Simulation summary

## CdIn₂SnAs₃P in Cm
r2SCAN+D3(BJ) results
remark: doubtful: it includes the strain energy of another functional's geometry
alloy formation enthalpy from the I4̄2m parent compounds CdIn₂SnAs₄ and CdIn₂SnP₄: 2.123 meV atom⁻¹